{"compound": "TaNb2C2", "space_group": "Immm, no. 71", "method": "r²SCAN", "ε2 at 3 eV excluding the intraband (Drude) term": 15, "ε2 at 5 eV excluding the intraband (Drude) term": 11}
{"compound": "C14H18Cl2N2PdS2", "space_group": "P21/c, no. 14", "method": "r2SCAN+rVV10", "average Bader charge of N [e]": -1.14, "average Bader charge of H [e]": 0.15, "average Bader charge of Pd [e]": 0.67, "average Bader charge of C [e]": 0.00, "average Bader charge of S [e]": 0.09, "average Bader charge of Cl [e]": -0.59}
{"compound": "LaPd4In8", "space_group": "I4/mmm, no. 139", "method": "r²SCAN", "average Bader charge of La [e]": 1.41, "average Bader charge of Pd [e]": -0.69, "average Bader charge of In [e]": 0.17}
{"compound": "LiTlMnCl6", "space_group": "P312, no. 149", "method": "r2SCAN+U+rVV10 shifted to the HSE06 gap", "index of refraction at 589 nm for light polarized perpendicular to the c-axis": 2.35, "refractive index for 589 nm light polarised parallel to the c-axis": 2.41}
{"compound": "AgPuH2Cl8", "space_group": "P-1, no. 2", "method": "r2SCAN+rVV10", "magnetic moment [μB per atom]": 0.25}
{"compound": "orthorhombic silicon disulfide", "method": "HSE06", "computed min. direct gap [eV]": 4.21, "computed SOC-corrected band gap [eV]": 3.84}
{"compound": "CuNi2TeO6", "space_group": "P1, no. 1", "method": "r2SCAN+U", "bulk modulus B0 [GPa]": 170}
{"compound": "Ba3Pt4In4", "space_group": "Immm", "method": "r²SCAN", "D(EF) with spin-orbit interaction [per eV per atom]": 0.36}